First-principles data

r2SCAN gives an O atom (neighbours Zn at 1.92 Å (which has 4 O), Zn at 1.95 Å (3 O), Zn at 1.98 Å (4 O), Zn at 2.05 Å (4 O); 2.71 Å from the defect) at an O vacancy (charge 0; the missing O was bonded to 1 In and 3 Zn; nearest metals Zn at 1.5 Å, Zn at 1.5 Å, In at 2.1 Å, Zn at 2.5 Å and Zn at 3.0 Å) in amorphous In-Zn oxide (In:Zn = 1:3) (remark: such values missed their lab check; a learned potential made the glass; it may ionize in a larger cell) an electric quadrupole coupling constant C_Q of the O-17 nucleus of 3.12 MHz and a quadrupolar asymmetry parameter ηQ of 0.16.

r2SCAN predicts that an O atom (bonded to 3 In and 1 Zn; 3.56 Å from the defect) at an O vacancy with one H 3.6 Å away (charge -1; as H on metal; the missing O was bonded to 2 In, 1 Ga and 1 Zn; the metals nearest to the vacant site are Zn at 1.8 Å, In at 1.8 Å, Zn at 2.5 Å, In at 2.7 Å and In at 3.5 Å) in a-InGaZnO (In:Ga:Zn = 4:1:1) (remark: such values missed their lab check; a learned potential made the glass; it may ionize in a larger cell; metals trap two of the electrons, and in HSE06 such forms are almost never as stable as charge +1) has an electric quadrupole coupling constant C_Q of the O-17 nucleus of 2.86 MHz and a quadrupolar asymmetry parameter ηQ of 0.50.

HSE06 on r2SCAN geometries predicts that an O atom (bonded to 2 In, 1 Ga and 1 Zn; 2.82 Å from the defect) at interstitial H (charge +1; as a hydroxyl; nearest metals Zn at 2.3 Å, In at 2.6 Å, Ga at 2.8 Å, Zn at 2.9 Å and Ga at 2.9 Å) in a-InGaZnO (In:Ga:Zn = 1:3:2) (remark: such values missed their lab check; a learned potential made the glass; includes a lasting rearrangement of the glass) has an electric quadrupole coupling constant C_Q of the O-17 nucleus of 3.17 MHz.

LAK on r2SCAN geometries predicts that an O atom (bonded to 1 In and 3 Zn; 2.83 Å from the defect) at an O vacancy with one H 2.5 Å away (charge -1; as H on metal; the missing O was bonded to 2 In and 2 Zn; the metals nearest to the vacant site are In at 1.6 Å, In at 1.9 Å, In at 2.5 Å, Zn at 2.5 Å and Zn at 2.8 Å) in amorphous In-Ga-Zn oxide (In:Ga:Zn = 5:1:6) (remark: such values missed their lab check; a learned potential made the glass; it may ionize in a larger cell; metals trap two of the electrons, and in HSE06 such forms are almost never as stable as charge +1; includes a lasting rearrangement of the glass) has an electric quadrupole coupling constant C_Q of the O-17 nucleus of 1.44 MHz.

LAK on r2SCAN geometries gives an O atom (bonded to 2 In and 2 Ga; to 1 In and 2 Ga without the defect; 2.57 Å from the defect) at an O vacancy holding one H (charge -1; as H on metal; the missing O was bonded to 1 In and 3 Ga; nearest metals Ga at 1.7 Å, Ga at 1.9 Å, Ga at 2.2 Å, In at 2.5 Å and Ga at 3.4 Å) in amorphous InGaO_x (In/Ga = 1/2) (remark: such values missed their lab check; a learned potential made the glass; it may ionize in a larger cell; metals trap two of the electrons, and in HSE06 such forms are almost never as stable as charge +1) an electric quadrupole coupling constant C_Q of the O-17 nucleus of 2.05 MHz.

LAK on r2SCAN geometries gives an O atom (bonded to 2 In, 1 Ga and 1 Zn; 2.73 Å from the defect) at an O vacancy holding one H (charge -1; as H on metal; the missing O was bonded to 1 In, 2 Ga and 1 Zn; nearest metals Zn at 2.1 Å, In at 2.2 Å, Ga at 2.2 Å, Ga at 2.8 Å and Zn at 3.1 Å) in amorphous In-Ga-Zn oxide (In:Ga:Zn = 1:4:1) (remark: such values missed their lab check; a learned potential made the glass; it may ionize in a larger cell; metals trap two of the electrons, and in HSE06 such forms are almost never as stable as charge +1) an electric quadrupole coupling constant C_Q of the O-17 nucleus of -1.87 MHz.

r2SCAN predicts that an O atom (bonded to 3 In at 2.08 to 2.14 Å) in a-InGaZnO (In:Ga:Zn = 10:1:1) (defect-free, melt-quenched sample 6) (remark: such values missed their lab check; a learned potential made the glass; the sign means little, as η is near 1) has an electric quadrupole coupling constant C_Q of the O-17 nucleus of -5.19 MHz and a quadrupolar asymmetry parameter ηQ of 0.96.

r2SCAN gives an O atom (bonded to 3 In and 1 Zn; 2.86 Å from the defect) at interstitial H (charge -1; as a hydroxyl; nearest metals Zn at 2.5 Å, In at 2.6 Å, In at 2.6 Å, In at 2.7 Å and In at 3.1 Å) in amorphous InZnO_x (In/Zn = 5/1) (remark: such values missed their lab check; a learned potential made the glass; it may ionize in a larger cell; metals trap two of the electrons, and in HSE06 such forms are almost never as stable as charge +1; includes a lasting rearrangement of the glass) an electric quadrupole coupling constant C_Q of the O-17 nucleus of 3.30 MHz and a quadrupolar asymmetry parameter ηQ of 0.60.

r2SCAN predicts that an O atom (bonded to 4 Zn; 3.36 Å from the defect) at an O vacancy (charge 0; the missing O was bonded to 4 Zn; nearest metals Zn at 1.7 Å, Zn at 1.8 Å, Zn at 1.9 Å, Zn at 2.1 Å and Zn at 3.2 Å) in amorphous InZnO_x (In/Zn = 1/5) (remark: such values missed their lab check; a learned potential made the glass; it may ionize in a larger cell) has an electric quadrupole coupling constant C_Q of the O-17 nucleus of 2.96 MHz and a quadrupolar asymmetry parameter ηQ of 0.30.

r2SCAN predicts that an O atom (bonded to 3 Ga; 2.80 Å from the defect) at an O vacancy (charge 0; the missing O was bonded to 3 Ga; nearest metals Ga at 1.5 Å, Ga at 1.7 Å, Ga at 1.9 Å, Ga at 3.6 Å and Ga at 3.6 Å) in amorphous InGaO_x (In/Ga = 1/5) (remark: such values missed their lab check; a learned potential made the glass) has an electric quadrupole coupling constant C_Q of the O-17 nucleus of 5.65 MHz and a quadrupolar asymmetry parameter ηQ of 0.40.

HSE06 on r2SCAN geometries gives an O atom (bonded to 2 In and 1 Zn; to 3 In and 1 Zn without the defect; 2.45 Å from the defect) at an O vacancy (charge +2; the missing O was bonded to 3 In; nearest metals In at 2.5 Å, In at 2.6 Å, In at 3.0 Å, Zn at 3.2 Å and Zn at 3.4 Å) in a-InGaZnO (In:Ga:Zn = 3:1:2) (remark: such values missed their lab check; a learned potential made the glass) an electric quadrupole coupling constant C_Q of the O-17 nucleus of 5.70 MHz.

r2SCAN predicts that an O atom (bonded to 3 In at 2.05 to 2.11 Å) in a-InGaZnO (In:Ga:Zn = 3:1:1) (defect-free, melt-quenched sample 7) (remark: such values missed their lab check; a learned potential made the glass) has an electric quadrupole coupling constant C_Q of the O-17 nucleus of 5.78 MHz and a quadrupolar asymmetry parameter ηQ of 0.37.

LAK on r2SCAN geometries gives an O atom (bonded to 2 In, 1 Ga and 1 Zn; 3.97 Å from the defect) at an O vacancy holding two H (charge +2; as one H on metal and a hydroxyl; the missing O was bonded to 2 In, 1 Ga and 1 Zn; nearest metals In at 2.2 Å, Zn at 2.2 Å, In at 2.3 Å, Ga at 2.3 Å and In at 3.4 Å) in amorphous In-Ga-Zn oxide (In:Ga:Zn = 5:1:3) (remark: such values missed their lab check; a learned potential made the glass) an electric quadrupole coupling constant C_Q of the O-17 nucleus of 3.10 MHz.

LAK on r2SCAN geometries gives an O atom (bonded to 2 In and 1 Ga; 3.07 Å from the defect) at an O vacancy with one H 3.5 Å away (charge -1; as H on metal; the missing O was bonded to 2 In and 1 Zn; the metals nearest to the vacant site are In at 1.6 Å, Zn at 1.7 Å, Zn at 1.8 Å, In at 3.6 Å and Zn at 4.0 Å) in a-InGaZnO (In:Ga:Zn = 2:1:2) (remark: such values missed their lab check; a learned potential made the glass; metals trap two of the electrons, and in HSE06 such forms are almost never as stable as charge +1) an electric quadrupole coupling constant C_Q of the O-17 nucleus of 3.39 MHz.

HSE06 on r2SCAN geometries predicts that an O atom (bonded to 3 Ga; 3.08 Å from the defect) at an O vacancy (charge 0; the missing O was bonded to 3 Ga; nearest metals Ga at 1.2 Å, Ga at 1.7 Å, Ga at 2.6 Å, Ga at 3.1 Å and Ga at 3.1 Å) in amorphous Ga-Zn oxide (Ga:Zn = 5:1) (remark: such values missed their lab check; a learned potential made the glass; includes a lasting rearrangement of the glass) has an electric quadrupole coupling constant C_Q of the O-17 nucleus of 6.00 MHz.

r2SCAN predicts that an O atom (bonded to 4 Ga; 3.76 Å from the defect) at interstitial H (charge +1; as a hydroxyl; nearest metals Ga at 2.4 Å, Ga at 2.4 Å, Ga at 2.6 Å, Ga at 2.7 Å and Ga at 3.4 Å) in amorphous Ga₂O₃ (a-Ga₂O₃) (remark: such values missed their lab check; a learned potential made the glass; the sign means little, as η is near 1) has an electric quadrupole coupling constant C_Q of the O-17 nucleus of -2.58 MHz and a quadrupolar asymmetry parameter ηQ of 0.98.

r2SCAN predicts that an O atom (bonded to 1 Ga and 2 Zn at 1.83 to 1.94 Å) in amorphous Ga-Zn oxide (Ga:Zn = 2:1) (defect-free, quenched sample 8) (remark: such values missed their lab check; a learned potential made the glass) has an electric quadrupole coupling constant C_Q of the O-17 nucleus of 4.06 MHz and a quadrupolar asymmetry parameter ηQ of 0.63.

HSE06 on r2SCAN geometries gives an O atom (bonded to 1 In and 2 Ga at 1.84 to 2.12 Å) in amorphous InGaO_x (In/Ga = 3/1) (defect-free, melt-quenched sample 5) (remark: such values missed their lab check; a learned potential made the glass) an electric quadrupole coupling constant C_Q of the O-17 nucleus of 5.62 MHz.

r2SCAN predicts that an O atom (bonded to 2 Ga and 1 Zn; 3.80 Å from the defect) at interstitial H (charge +1; as a hydroxyl; nearest metals In at 2.6 Å, In at 2.6 Å, Ga at 2.6 Å, Ga at 2.7 Å and In at 3.0 Å) in a-InGaZnO (In:Ga:Zn = 3:2:1) (remark: such values missed their lab check; a learned potential made the glass) has an electric quadrupole coupling constant C_Q of the O-17 nucleus of 4.90 MHz and a quadrupolar asymmetry parameter ηQ of 0.68.

r2SCAN predicts that an O atom (bonded to 3 In; 3.65 Å from the defect) at an O vacancy (charge +2; the missing O was bonded to 4 In; nearest metals In at 2.3 Å, In at 2.5 Å, In at 2.5 Å, In at 2.7 Å and In at 3.7 Å) in amorphous In₂O₃ (a-In₂O₃) (remark: such values missed their lab check; a learned potential made the glass) has an electric quadrupole coupling constant C_Q of the O-17 nucleus of 4.93 MHz and a quadrupolar asymmetry parameter ηQ of 0.33.

HSE06 on r2SCAN geometries gives an O atom (bonded to 4 Zn at 1.93 to 1.98 Å) in amorphous GaZnO_x (Ga/Zn = 1/5) (defect-free, melt-quenched sample 4) (remark: such values missed their lab check; a learned potential made the glass) an electric quadrupole coupling constant C_Q of the O-17 nucleus of 1.59 MHz.

r2SCAN gives an O atom (bonded to 1 In, 1 Ga and 2 Zn; 3.76 Å from the defect) at an O vacancy (charge +2; the missing O was bonded to 1 In and 2 Ga; nearest metals Ga at 2.4 Å, In at 2.5 Å, Ga at 3.4 Å, In at 3.4 Å and Ga at 3.4 Å) in amorphous In-Ga-Zn oxide (In:Ga:Zn = 2:3:1) (remark: such values missed their lab check; a learned potential made the glass; includes a lasting rearrangement of the glass; the sign means little, as η is near 1) an electric quadrupole coupling constant C_Q of the O-17 nucleus of 2.96 MHz and a quadrupolar asymmetry parameter ηQ of 0.90.

HSE06 on r2SCAN geometries predicts that an O atom (bonded to 3 In and 1 Ga; 3.51 Å from the defect) at an O vacancy with one H 3.2 Å away (charge -1; as H on metal; the missing O was bonded to 3 In and 1 Ga; the metals nearest to the vacant site are Ga at 1.7 Å, In at 1.8 Å, In at 2.5 Å, Ga at 3.6 Å and Ga at 3.7 Å) in amorphous InGaO_x (In/Ga = 1/1) (remark: such values missed their lab check; a learned potential made the glass; metals trap two of the electrons, and in HSE06 such forms are almost never as stable as charge +1; the sign means little, as η is near 1) has an electric quadrupole coupling constant C_Q of the O-17 nucleus of 1.70 MHz.

r2SCAN predicts that an O atom (bonded to 2 Ga and 2 Zn at 1.90 to 2.06 Å) in amorphous GaZnO_x (Ga/Zn = 1/1) (defect-free, melt-quenched sample 5) (remark: such values missed their lab check; a learned potential made the glass) has an electric quadrupole coupling constant C_Q of the O-17 nucleus of -2.43 MHz and a quadrupolar asymmetry parameter ηQ of 0.54.

HSE06 on r2SCAN geometries predicts that an O atom (bonded to 2 In and 2 Zn at 1.99 to 2.37 Å) in amorphous InZnO_x (In/Zn = 2/1) (defect-free, melt-quenched sample 7) (remark: such values missed their lab check; a learned potential made the glass) has an electric quadrupole coupling constant C_Q of the O-17 nucleus of 3.71 MHz.

r2SCAN predicts that an O atom (bonded to 2 In, 1 Ga and 1 Zn; 3.43 Å from the defect) at an O vacancy with one H 4.0 Å away (charge -1; as H on metal; the missing O was bonded to 1 In, 1 Ga and 1 Zn; the metals nearest to the vacant site are Ga at 1.4 Å, In at 1.7 Å, Zn at 2.2 Å, Zn at 3.3 Å and In at 3.5 Å) in amorphous InGaZnO₄ (a-InGaZnO₄) (remark: such values missed their lab check; a learned potential made the glass; metals trap two of the electrons, and in HSE06 such forms are almost never as stable as charge +1) has an electric quadrupole coupling constant C_Q of the O-17 nucleus of 3.68 MHz and a quadrupolar asymmetry parameter ηQ of 0.33.

r2SCAN gives an O atom (bonded to 1 Ga and 2 Zn at 1.84 to 2.01 Å) in amorphous Ga-Zn oxide (Ga:Zn = 1:2) (defect-free, quenched sample 7) (remark: such values missed their lab check; a learned potential made the glass) an electric quadrupole coupling constant C_Q of the O-17 nucleus of -3.80 MHz and a quadrupolar asymmetry parameter ηQ of 0.55.

HSE06 on r2SCAN geometries gives an O atom (bonded to 1 In and 2 Zn; 2.48 Å from the defect) at an O vacancy (charge +2; the missing O was bonded to 2 In and 2 Zn; nearest metals Zn at 2.3 Å, In at 2.3 Å, In at 2.4 Å, Zn at 2.9 Å and Zn at 3.2 Å) in a-InGaZnO (In:Ga:Zn = 1:1:2) (remark: such values missed their lab check; a learned potential made the glass; includes a lasting rearrangement of the glass) an electric quadrupole coupling constant C_Q of the O-17 nucleus of -4.52 MHz.

HSE06 on r2SCAN geometries predicts that an O atom (bonded to 3 In; 2.39 Å from the defect) at interstitial H (charge -1; as H on metal; nearest metals In at 1.8 Å, In at 1.8 Å, Ga at 3.0 Å, Ga at 3.1 Å and In at 3.3 Å) in amorphous InGaO_x (In/Ga = 2/1) (remark: such values missed their lab check; a learned potential made the glass; usually not the lowest form at this charge) has an electric quadrupole coupling constant C_Q of the O-17 nucleus of 6.49 MHz.

HSE06 on r2SCAN geometries predicts that an O atom (bonded to 2 Ga and 1 Zn; 2.97 Å from the defect) at an O vacancy with one H 2.1 Å away (charge -1; as H on metal; the missing O was bonded to 1 Ga and 2 Zn; the metals nearest to the vacant site are Ga at 1.5 Å, Zn at 1.6 Å, Zn at 1.9 Å, Ga at 3.3 Å and Zn at 3.4 Å) in a-InGaZnO (In:Ga:Zn = 1:1:4) (remark: such values missed their lab check; a learned potential made the glass; it may ionize in a larger cell; metals trap two of the electrons, and in HSE06 such forms are almost never as stable as charge +1) has an electric quadrupole coupling constant C_Q of the O-17 nucleus of 4.75 MHz.

r2SCAN gives an O atom (bonded to 2 In and 2 Zn; 3.44 Å from the defect) at an O vacancy with one H 3.5 Å away (charge -1; as H on metal; the missing O was bonded to 1 In and 2 Ga; the metals nearest to the vacant site are In at 1.5 Å, Ga at 1.7 Å, In at 2.6 Å, Ga at 2.9 Å and Ga at 3.2 Å) in a-InGaZnO (In:Ga:Zn = 1:2:1) (remark: such values missed their lab check; a learned potential made the glass; metals trap two of the electrons, and in HSE06 such forms are almost never as stable as charge +1) an electric quadrupole coupling constant C_Q of the O-17 nucleus of -2.16 MHz and a quadrupolar asymmetry parameter ηQ of 0.52.

r2SCAN predicts that an O atom (bonded to 1 In and 2 Zn; 3.20 Å from the defect) at an O vacancy holding one H (charge -1; as H on metal; the missing O was bonded to 1 Ga and 3 Zn; nearest metals Ga at 1.8 Å, Zn at 1.9 Å, Zn at 2.5 Å, Zn at 2.9 Å and Zn at 3.3 Å) in a-InGaZnO (In:Ga:Zn = 2:1:3) (remark: such values missed their lab check; a learned potential made the glass; it may ionize in a larger cell; metals trap two of the electrons, and in HSE06 such forms are almost never as stable as charge +1) has an electric quadrupole coupling constant C_Q of the O-17 nucleus of 5.41 MHz and a quadrupolar asymmetry parameter ηQ of 0.52.